| Crystal | Symmetry | Case | Functional | Result |
|---|---|---|---|---|
| MoGe2 | Pnma | - | r2SCAN | electronic density of states near the Fermi level (within about 0.4 eV) 0.119 states/eV per atom |
| trigonal As2AlB3N6 | P3m1 | P = 8 GPa | r2SCAN | electronic density of states near the Fermi level (within about 0.4 eV) 0.171 states/eV per atom |
| trigonal InB5P2Sb4 | P3m1 | - | MS2 | electronic density of states near the Fermi level (within about 0.4 eV) 0.068 states/eV per atom |
| tetragonal MnFe2Co2Ni7 | P-4m2 | - | MS2 | electronic density of states near the Fermi level (within about 0.4 eV) 0.519 states/eV per atom; spin polarization near EF -18.39 %; largest on-site spin moment 3.259 Bohr magnetons |